Computed values

Calculations on anti-bixbyite Be$_{3}$N$_{2}$ with r2SCAN+rVV10 yield a ρ$_{calc}$ of 2.75 g/cm3, an E$_{hull}$ (compound itself excluded from the hull) of -1242 meV atom⁻¹ and an atomisation energy per atom of 5.51 eV per atom. In experiments on it, the density is 2.7 g/cm³ (α, cubic, theoretical density).
Calculations on Th$_{3}$Ni$_{3}$As$_{4}$ (I$\bar{4}$3d) with HSE yield a calculated direct band gap of 1.62 eV.
With HSE, we obtain for AgScTe$_{2}$ (P3m1) a calculated band gap of 1.2 eV.
With r2SCAN+rVV10, we obtain for Pb$_{4}$CuO$_{4}$Br (C2/m) a ρ$_{calc}$ of 8.21 g/cm3, an E$_{hull}$ (compound itself excluded from the hull) of 72 meV atom⁻¹ and an atomisation energy per atom of 4.03 eV per atom.
Calculations on Cu$_{2}$Co$_{2}$SnS$_{5}$ (C2) with a study of an altermagnet's splitting in HSE06 (with r2SCAN's k-mesh correction) yield a HSE06-calculated average altermagnetic (AM) splitting of opposite-spin bands of 0.056 eV.
With r2SCAN+rVV10, we obtain for CsK$_{2}$Au$_{3}$Sb$_{2}$ (R$\bar{3}$m) a −ΔE$_{rxn}$ for O$_{2}$ uptake of 5.39 eV per molecule and an O$_{2}$ mass uptake (step 1) of 3.8 %.
With GGA-PBE, we obtain for AgGaSeS (P2$_{1}$/c) an average volume per atom of 23 A^3/atom.
With r²SCAN, we obtain for V$_{2}$F$_{9}$ (P1) (remark: the magnetic order is undecided) a magnetization M of 0.1 μ_B/atom.